DFT results

C$_{14}$H$_{16}$N$_{2}$S$_{6}$ (space group P$\bar{1}$), under 4 GPa by rVV10 -> V/N 9 A^3/atom
C$_{12}$O$_{12}$Ru$_{4}$S$_{4}$ (space group I$\bar{4}$3m), under 1.5 GPa by DD-r²SCANH -> calculated minimum direct energy gap 4.656 eV
AuLaOS (space group Cmme) by SevenNet-0 (machine-learned potential) -> lowest q = 0 optical phonon frequency ν$_{opt}$ (minus sign if imaginary) 34.54 cm⁻¹
ordered Hf$_{0.5}$Ti$_{0.5}$Te$_{2}$ (space group P$\bar{1}$) by OFR2 (remark: doubtful: it includes the strain energy of another functional's geometry) -> E$_{f}$ -0.8 eV/atom